Compound	Case	Method	Remark	Result
amorphous WO3 with 4.1 OH per nm² (a model of tungsten's native oxide), carrying the product of O-H* + Mo(cht)(CO)3 → O-Mo(CO)3(cht·H)*	H2 adsorbed, 1.46 nm² cell	transition-state theory on rev-vdW-DF2//r²SCAN+rVV10	not checked against measurements; one patch of a glass that a learned potential made; the precursor's own reaction is doubtful	Arrhenius activation energy of molecular desorption (250 °C) 0.01 eV; log10 of the rate constant of molecular desorption in s⁻¹ (150 °C) 12.3; log10 of the rate constant of molecular desorption in s⁻¹ (250 °C) 12.3; log10 of the rate constant of molecular desorption in s⁻¹ (350 °C) 12.3; log10 of the rate constant of molecular desorption in s⁻¹ (450 °C) 12.3
bare Cu(111) slab	reaction [C6H6N]* + Si(NCO)4 → NCO* + [C6H6N]Si(NCO)3 at a full inhibitor layer of aniline (bound by aniline → C6H6N* + ½ H2; 5.4 per nm²), less one molecule per cell,, 1.48 nm² cell	rev-vdW-DF2//r²SCAN+rVV10	not checked against measurements	reaction energy (from the separated reactants to the adsorbed products) -0.68 eV; reaction energy (from the separated reactants to the separated products) -0.16 eV
amorphous HfO2 with 6.7 OH per nm²	reaction C8H11O3Si* + H* → C8H12O3Si at a full inhibitor layer of trimethoxy(phenyl)silane (bound by SiPh(OMe)3 + H* → SiC8H11O2* + CH4O; 2.5 per nm²), 1.19 nm² cell	transition-state theory on ωB97M-V//r²SCAN+rVV10	r2SCAN+rVV10 missed its lab check on layers' densities and losses; an unconfirmed saddle; one patch of a glass that a learned potential made; the loss may only thin the layer; with estimated vibrations	log10 of the net rate per site in s⁻¹, ignoring competing reactions (150 °C) -5.5; log10 of the net rate per site in s⁻¹, ignoring competing reactions (250 °C) -0.3; log10 of the net rate per site in s⁻¹, ignoring competing reactions (350 °C) 2.8; log10 of the net rate per site in s⁻¹, ignoring competing reactions (450 °C) 4.4
a-MoO₃ with 4.1 OH/nm² (Mo native oxide model)	H2O adsorbed on a full inhibitor layer of 3-hexyne (bound by hexyne + H* → C6H11*; 2.7 per nm²), 1.46 nm² cell	r²SCAN+rVV10	one patch of a glass that a learned potential made	change in the cell's dipole moment on adsorption (positive if its positive end points outward) 0.06 e Å; zero-point correction to the adsorption energy 0.12 eV; harmonic entropy of adsorption (250 °C, 1 bar) -154 J/(mol K)
amorphous SiO2 with 4.1 OH per nm², carrying the product of O-H* + Mo(MeCp)(CO)2(NO) → O-Mo(CO)2(NO)* + MeCpH	reaction Mo(CO)2(NO)* + H2 → Mo(CO)(NO)(H2)* + CO, 1.45 nm² cell	rev-vdW-DF2//r²SCAN+rVV10	not checked against measurements; one patch of a glass that a learned potential made; the saddle may be that of another motion; the slab has a lower form	activation barrier (from the adsorbed state) 1.67 eV; transition-state energy (relative to the separated reactants) 1.42 eV
bare (100) face of TiN	Mo(CO)6 adsorbed on a full inhibitor layer of iodoethane (bound by EtI → C2H5* + I*; 1.7 per nm²), less one molecule per cell,, 1.78 nm² cell, gas at 10 Pa	transition-state theory on rev-vdW-DF2//r²SCAN+rVV10	not checked against measurements; its electronic state is in doubt; with estimated vibrations	log10 of the equilibrium fractional coverage by the intact molecule, ignoring reactions (250 °C) -5.3
a-Si₃N₄ surface bearing 4.3 NH₂ groups and 4.3 NH groups per nm²	reaction N-H* + HfCp(NMe2)3 → N-Hf(C5H5)(NMe2)2* + HNMe2 (HfCp(NMe2)3 = (cyclopentadienyl)tris(dimethylamido)hafnium) at a full inhibitor layer of octylphosphonic acid (bound by OctPO3H2 + NH2* → PC8H18O3* + NH3; 4.3 per nm²), less one molecule per cell,, 1.16 nm² cell, gas at 10 Pa	transition-state theory on HSE06-D3(BJ)//r²SCAN+rVV10	not checked against measurements; from a constrained structure, not a true saddle; its edge-sharing tetrahedra may be unusually reactive; one patch of a glass that a learned potential made; the final products' energy is unknown; the reference layer relaxed to a lower form; the slab has a lower form; with estimated vibrations	log10 of the net rate per site in s⁻¹, ignoring competing reactions (150 °C) -75.6; log10 of the net rate per site in s⁻¹, ignoring competing reactions (250 °C) -62.0; log10 of the net rate per site in s⁻¹, ignoring competing reactions (350 °C) -52.7
bare Ru(0001) slab	reaction Ru(acac)2(CO)2 → Ru(acac)2(CO)* + CO* (Ru(acac)2(CO)2 = bis(acetylacetonato)dicarbonylruthenium) at a full inhibitor layer of butanethiol (bound by BuSH → C4H9S* + ½ H2; 5.7 per nm²), less one molecule per cell,, 1.57 nm² cell, gas at 10 Pa	transition-state theory on rev-vdW-DF2//r²SCAN+rVV10	not checked against measurements; a higher saddle may lie on the way; from a constrained structure, not a true saddle; the inhibitors move aside, over an unknown barrier; with estimated vibrations	Arrhenius activation energy of the reaction from the adsorbed state (250 °C) 2.97 eV; log10 of the rate constant of the reaction from the adsorbed state in s⁻¹ (250 °C) -17.2; log10 of the forward rate per site in s⁻¹, ignoring the reverse reaction (250 °C) -26.4
OH-terminated amorphous Al₂O₃ (7.2 OH nm⁻²)	MoO2Cl2 adsorbed on a full inhibitor layer of trimethoxy(phenyl)silane (bound by SiPh(OMe)3 + H* → SiC8H11O2* + CH4O; 1.8 per nm²), less one molecule per cell,, 1.11 nm² cell, gas at 10 Pa	transition-state theory on rev-vdW-DF2//r²SCAN+rVV10	not checked against measurements; one patch of a glass that a learned potential made; the slab has a lower form; with estimated vibrations	log10 of the equilibrium fractional coverage by the intact molecule, ignoring reactions (400 °C) -5.6
bare Mo(110)	reaction MoO2Cl2 → MoOCl2* + O* at a full inhibitor layer of CF3C2H4SH (bound by CF3C2H4SH → C3H4SF3* + ½ H2; 5.9 per nm²), less one molecule per cell,, 1.54 nm² cell	optB88-vdW//r²SCAN+rVV10	not checked against measurements; the inhibitors move aside, over an unknown barrier; the reference layer relaxed to a lower form; the top may be a constrained point on the way into the layer	transition-state energy (relative to the separated reactants) 0.40 eV; shift of the transition-state energy by the inhibitor (inhibited less uninhibited surface, each at its best site) 5.03 eV
a-Ta₂O₅ (4.7 OH nm⁻²) bearing Mo(cht)(CO)₂* from Mo(cht)(CO)₃ → Mo(cht)(CO)₂* + CO	reaction Mo(cht)(CO)2* + H2 → Mo(cht)(CO)(H2)* + CO, 1.27 nm² cell, gas at 10 Pa	transition-state theory on rev-vdW-DF2//r²SCAN+rVV10	not checked against measurements; one patch of a glass that a learned potential made; the ligand could probably leave far faster unaided; the slab has a lower form; with estimated vibrations	log10 of the rate constant of the reaction from the adsorbed state in s⁻¹ (250 °C) -2.5
bare cubic TaN(100), distorted	reaction Hf(NMe2)4 → C8H23HfN4* + H* (by C-H scission, on the surface's metal atoms; Hf(NMe2)4 = tetrakis(dimethylamido)hafnium) at a full inhibitor layer of 3-hexyne (bound by hexyne → C6H9* + ½ H2; 3.2 per nm²), 1.54 nm² cell	optB88-vdW//r²SCAN+rVV10	not checked against measurements; its electronic state is in doubt; the ideal slab's distortion is peculiar to this cell	transition-state energy (relative to the separated reactants) 0.80 eV; activation barrier (from the adsorbed state) 1.81 eV; shift of the transition-state energy by the inhibitor (inhibited less uninhibited surface, each at its best site) 3.76 eV
bare W(110) slab	reaction LaCp3 → C15H14La* + H* (by C-H scission; LaCp3 = tris(cyclopentadienyl)lanthanum) at a full inhibitor layer of aniline (bound by aniline → C6H6N* + ½ H2; 2.7 per nm²), less one molecule per cell,, 1.48 nm² cell, gas at 10 Pa	transition-state theory on r²SCAN+rVV10	not checked against measurements; with estimated vibrations	log10 of the net rate per site in s⁻¹, ignoring competing reactions (150 °C) 4.1; log10 of the net rate per site in s⁻¹, ignoring competing reactions (250 °C) 4.1; log10 of the net rate per site in s⁻¹, ignoring competing reactions (350 °C) 4.1
bare Ru(0001) versus β-Si3N4(0001) with 6.0 Si-H and 6.0 NH per nm²	initial uptake of bis(ethylcyclopentadienyl)ruthenium with no inhibitor, precursor at 10 Pa	transition-state theory on r²SCAN+rVV10 (no better than guessing on published processes)	this method missed its lab check on sticking probabilities; first steps on ideal surfaces, not a film's selectivity; this approach missed its lab check on selectivity; uptake on Ru(0001) may be too high	log10 of the uptake rate on Ru(0001) over that on H-terminated Si3N4 (150 °C) 28.5; log10 of the uptake rate on Ru(0001) over that on H-terminated Si3N4 (250 °C) 24.0; log10 of the uptake rate on Ru(0001) over that on H-terminated Si3N4 (350 °C) 20.9
model Ru native oxide: disordered RuO₂ overlayer on Ru(0001), 3.8 OH per nm²	pentakis(dimethylamido)tantalum adsorbed, 1.57 nm² cell	rev-vdW-DF2//r²SCAN+rVV10	not checked against measurements; its electronic state is in doubt; one patch of a glass that a learned potential made	molecular adsorption energy (negative if bound) -2.03 eV
native cobalt oxide, modelled as wurtzite CoO(0001) with 5.7 bridging OH/nm²	H2 adsorbed on a full inhibitor layer of 3-hexyne (bound by hexyne + H* → C6H11*; 2.8 per nm²), 1.40 nm² cell	r²SCAN+rVV10	this method missed its lab check on layers' densities and losses	molecular adsorption energy (negative if bound) -0.04 eV
bare Pt(111) slab	reaction C4H7O* → C4H6O + H* at a full inhibitor layer of butanal (bound by butanal → C4H7O* + ½ H2; 5.4 per nm²), 1.67 nm² cell	transition-state theory on rev-vdW-DF2//r²SCAN+rVV10	r2SCAN+rVV10 missed its lab check on layers' densities and losses; the reference surface relaxed to a lower form	Arrhenius activation energy of the forward reaction (250 °C) 0.91 eV; log10 of the rate constant of the forward reaction in s⁻¹ (250 °C) 4.0; log10 of the reverse rate constant in s⁻¹ (250 °C) 7.2